DFT results

With r2SCAN+rVV10, we obtain for the band of the rock of GeH2 bonded to Ge and Si (mixed with the rock of GeH2 bonded to Ge; motion of the slab's own bonds; one mode per cell) at the reacting site after the step Ge2H6(g) → Ge2H5* + H* (at neighbouring atoms of two dimers in one row (bare Si and bare Si)) on (2×1) reconstruction of clean Si(001) (2.4 nm² surface cell) (remark: not checked against measurements; this method's intensities are noisy on Si and Ge, and weak ones by twofold or more; the product may have lower forms; less sure, as it couples to atoms that were held) an infrared intensity per cell for polarization perpendicular to the surface of 0.0 km/mol. With DFT-PBEsol, we obtain for the band of the bend of OH bonded to Si (mixed with the Si-O stretch of OH bonded to Si; the lower in wavenumber of 2 such; one mode per cell) at the reacting site before the step O-H* + O-SiCl3* → (O)2SiCl2* + HCl (earlier: SiCl4 binds at O-H and loses Cl as HCl) on OH-terminated amorphous SiO2 (4.1 OH nm⁻²) (1.5 nm² surface cell) (remark: not checked against measurements; one small patch, and a learned potential made the glass) an infrared intensity per cell for polarization perpendicular to the surface of 120 km/mol.